DFT results

With r²SCAN+rVV10//rev-vdW-DF2, we obtain for the reaction Si2Cl6* → 2 SiCl3* on Si-terminated IrSi(011) (axes b < a < c) precovered with 3.8 PF3 per nm² (cell cross-section 1.57 nm^2) (remark: the same calculation in rev-vdW-DF2 missed its lab check on clean surfaces' barriers; only an estimate, as no saddle converged; the clean surface's value is doubtful; it binds differently on the clean surface) a coverage-induced shift of the transition-state energy from its clean-surface value, both relative to the gas phase of 1.52 eV.
With harmonic transition-state theory on RPBE//rev-vdW-DF2, we obtain for the reaction AlH3(N(CH3)3)* → AlH3* + N(CH3)3* on Al-terminated Al3Ti(110) precovered with 3.6 CH3CH(CH3)O per nm² (cell cross-section 1.4 nm^2) (remark: the layer rearranges into a higher form than its reference, and a lower one may exist; the barrier may be far too high, as the top wasn't joined to the reactant; no saddle, as the path falls straight to the products; may be too fast, as any rise to the separated fragments isn't counted) a log₁₀ of the reaction probability per gas-surface collision at 300 °C, without blocking by the layer of -18.8.
With r²SCAN molecular dynamics, we obtain for one impact of a neutral 50 eV Xe atom on (100)-oriented Si slab with a 2×1 reconstruction and every dimer atom singly terminated by Cl (0° incidence (along the normal), aimed 0.1 Å from the top Si atom, passing an Cl 1.9 Å above the top at 0.75 Å and an Si at the top at 0.10 Å, slab temperature 0 K, depths from the uppermost host atom, positive into the slab) (remark: one trajectory, not a mean) a nearest-neighbor distance of the projectile at t = 1.3 fs of 4.02 Å, a nearest-neighbor distance of the projectile at t = 8.9 fs of 3.38 Å, a nearest-neighbor distance of the projectile at t = 16.5 fs of 2.76 Å, a nearest-neighbor distance of the projectile at t = 24.2 fs of 2.20 Å, a nearest-neighbor distance of the projectile at t = 32.7 fs of 1.90 Å and a nearest-neighbor distance of the projectile at t = 43.6 fs of 2.36 Å.
With harmonic transition-state theory on RPBE//rev-vdW-DF2, we obtain for splitting of RuH(PF₃)₄* into RuH(PF₃)₃* + PF₃* on the mixed aluminum/ruthenium-terminated RuAl(110) surface (remark: a lower path, on which other bonds change too, may exist) a log10 of the rate constant of the forward reaction in s⁻¹ at 200 °C of 11.4, a log10 of the rate constant of the forward reaction in s⁻¹ at 300 °C of 11.8, a log10 of the rate constant of the forward reaction in s⁻¹ at 400 °C of 12.1 and a base-10 logarithm of the per-site reverse rate constant in s⁻¹ at 300 °C and unit coverages of -3.8.
With PBEsol on HSE06 geometries, we obtain for Tc on Sn's site in rutile SnO2 [P42/mnm] (charge +1, spin 1, about C2h symmetry, nucleus: Sn with 6 O at 2.06 to 2.10 Å, 3.73 Å from the atom with the most spin, mean of 2 alike) a local spin population from Voronoi analysis of 0.003 electrons.
Calculations on a N–Sn defect pair (N(O)–Sn(Hf)) in monoclinic hafnium oxide [P2₁/c] (net charge 0, electron spin 1/2, host O site with 3 bonds to Hf averaging 2.08 Å, symmetry close to C1) with PBEsol on HSE06 geometries (remark: this charge is never the stable one) yield a sum of Hf atomic spin populations of -0.01 electrons, a sum of N atomic spin populations of 0.81 electrons, a sum of O atomic spin populations of 0.20 electrons and a sum of Sn atomic spin populations of 0.00 electrons.
Calculations on Ta/Zr(0001) (single adatom) with transition-state theory on r²SCAN+rVV10 with PBEsol's prefactor (remark: this method missed its lab check on barriers; the slab's magnetism may be an artefact) yield an adatom hop rate per path along the easy diffusion direction at 25 °C of 1.2e+10 s⁻¹ and an adatom hop rate per path along the easy diffusion direction at 100 °C of 3.1e+10 s⁻¹.
Calculations on the reaction Ru(chd)(CO)* → Ru(chd)* + CO* on Ru/Si-terminated CsCl-type RuSi(110) precovered with 14.4 Si per nm² (0.97 nm² cell, chd: 1,3-cyclohexadiene) with optB88-vdW//rev-vdW-DF2 (remark: the same calculation in rev-vdW-DF2 missed its lab check on clean surfaces' barriers; the saddle has no imaginary mode on a rigid slab) yield a coverage-induced shift of the transition-state energy from its clean-surface value, both relative to the gas phase of 0.51 eV.
With PBEsol, we obtain for boundary diffusion of Zr in hcp Ru along the (11-22)[1-100] symmetric tilt boundary (remark: the same calculation in r2SCAN missed its lab check) a sum of migration energy along [1-100] and any defect formation energy of 4.43 eV, a sum of migration energy along [11-2-3] and any defect formation energy of 3.84 eV, a minimum activation energy over directions, referenced to bulk diffusion of -1.18 eV and an activation energy of the triple product sδD_gb minus that of bulk diffusion (easiest direction) of -1.78 eV.
Calculations on the first intermediate in the aqueous cleavage of the Si-Si bond of Si(OH)₃-SiH₂F (a cluster model of silicon) by HF₂⁻ (3 further explicit waters, etchant at 1 mol/L, associative path; at this point: adduct) with ωB97M-V/SMD//B3LYP-D4 yield a Si–Si(leaving group) Wiberg bond index of 0.84, a net atomic charge of the silicon centre from intrinsic atomic orbitals of 1.55 e, a leaving Si atom charge (IAO) of 0.76 e and a Wiberg index of the Si–F bond just formed of 0.40.
Calculations on an N atom (bonded to 3 Si at 1.69 to 1.83 Å; 2.6 Å from the defect's centre; 5.1 Å into the amorphous Si3N4 from the interface at the Ga face (0001) of GaN) at an N dangling bond (backed by two Si) (charge 0; spin moment 1 μB; 3.3 Å into the amorphous Si3N4 from the interface at the Ga face (0001) of GaN) in a stack of Si₃N₄/GaN stack with interfaces on the polar GaN faces with HSE06 ΔSCF (remark: atoms' shifts narrowly missed their lab check; one small model of the interface; the mean of any spin-split line; includes this model's interface dipole) yield a ΔBE(N 1s) vs. the interior average of defect-free GaN of 0.07 eV.
Calculations on the reaction P=O + HCl → P(Cl)-OH of one molecule with one P=O bond in borophosphosilicate glass (Si₂₈B₆P₄O₇₅, B:P:Si = 3:2:14) (on average for 3 bonds taken as representative) with r²SCAN on r²SCAN+rVV10 geometries (remark: the same calculation in r2SCAN+rVV10 missed its lab check on reaction energies; the glass is a bond-switching model; many such bonds gave no path; at some sites it includes a lasting rearrangement of the glass) yield a product-state energy with the free molecule plus empty glass as the zero of energy (negative = more stable) of 1.03 eV.
With r²SCAN on HSE06 geometries, we obtain for a S–vacancy defect pair (S(O)–V(O)) in α-quartz silica (charge +1, spin 1/2, about C1 symmetry, nucleus: O with 2 Si at 1.61 to 1.62 Å, 3.19 Å from the atom with the most spin) (remark: this charge is never the stable one) a nuclear quadrupole coupling constant of ¹⁷O of -5.21 MHz and a local spin population from Voronoi analysis of 0.026 electrons.
Calculations on CHC(CF₃)O* dissociation to CC(CF₃)O* + H* at the (100) surface of rhodium with optB88-vdW//rev-vdW-DF2 (remark: not checked against measurements) yield a ΔrE for separately adsorbed species of 0.33 eV.
Calculations on an interstitial Cr atom in ordered In₀.₅Al₀.₅P [P-4m2] (growth conditions chosen to minimise the dopant's formation energy, Cr chemical potential -0.4 eV referenced to the element) with r²SCAN with HSE06 band edges (remark: a lower state may be missing; not checked against measurements) yield a defect formation energy ΔHD,q (q = +2, EF = EV) of 0.44 eV, a defect formation energy ΔHD,q (q = +1, EF = EV) of 0.72 eV and a defect formation energy at mid-gap of 1.85 eV.
Calculations on the reaction Hf(CH3)(Cp)* → Hf(CH3)* + (Cp)* on Si-terminated HfSi(210) (axes b < c < a) with harmonic transition-state theory on optB88-vdW//rev-vdW-DF2 (remark: the same calculation in rev-vdW-DF2 missed its lab check on barriers; the saddle has no imaginary mode on a rigid slab; the barrier may be too low, as DFT didn't follow the whole path; a much lower path may exist; DFT didn't follow the whole path) yield a log10 of the rate constant of the forward reaction in s⁻¹ at 200 °C of -10.9, a log10 of the rate constant of the forward reaction in s⁻¹ at 300 °C of -6.8, a log10 of the rate constant of the forward reaction in s⁻¹ at 400 °C of -4.0 and a base-10 logarithm of the per-site reverse rate constant in s⁻¹ at 300 °C and unit coverages of 5.5.